formula	system	theory	remark	result
Zn_Co defect at a site 1.9 Å under the (0001) surface of ferromagnetically ordered Co	-	RPBE on rescaled rev-vdW-DF2 geometries	the same calculation in rev-vdW-DF2 missed its lab check on pure metals	substitution energy (Zn taken from solid Zn, Co returned to ferromagnetic solid Co) 0.33 eV; segregation energy (from the like site 4.0 Å deep, negative if this site is favored) 0.12 eV
reaction Ir(acac)(CO)2(g) + 12 O3(g) → Ir(s) + 7 CO2(g) + 3/2 H2(g) + 12 O2(g) + 2 H2O(g)	acac: acetylacetonate	RPBE//rev-vdW-DF2	this method missed its lab check, putting depositions too far uphill	electronic reaction energy -42.33 eV; reaction free energy with each gas at 1 bar (200 °C) -48.61 eV; reaction free energy with each gas at 1 bar (300 °C) -49.90 eV; reaction free energy with each gas at 1 bar (400 °C) -51.16 eV
the reaction WOF4* → WF4* + O* on W(110)	-	RPBE//rev-vdW-DF2	-	activation barrier from the adsorbed reactant 0.20 eV; energy of the transition state relative to the gas-phase reactant -1.25 eV
amorphous gallium zinc oxide with an atomic Ga:Zn ratio of 1:5	Zn atom (bonded to 4 O; 3.57 Å from the defect) at interstitial H (charge -1; as H on metal; nearest metals Zn at 1.7 Å, Zn at 2.0 Å, Zn at 2.2 Å, Zn at 3.0 Å and Ga at 3.2 Å)	DFT-r2SCAN	not checked against measurements; a learned potential made the glass; usually not the lowest form at this charge; without the cell's charged background, about 0.2 eV higher per unit of positive charge; with the core hole its sign may differ	initial-state Zn 1s binding-energy shift (relative to its element's mean in the defect-free film) -0.20 eV; initial-state Zn 1s binding-energy shift (relative to the same atom without the defect) -0.05 eV